crystal & system & method & a_iso(¹⁷O) [MHz] & uniaxial hyperfine constant b of the oxygen-17 nucleus (A∥ = a + 2b) [MHz] & spin density integrated over the atom's Voronoi cell [electrons] \\
\hline
m-HfO₂ & complex formed by fluorine substituting for oxygen and indium substituting for hafnium, charge +1, spin 1/2, on the O site with 3 Hf at a mean 2.08 Å, about C1 symmetry, nucleus: O with 3 Hf at 2.04 to 2.19 Å, 2.77 Å from the atom with the most spin & DD-PBE0 on HSE06 geometries & -7.92 & -8.56 & 0.048 \\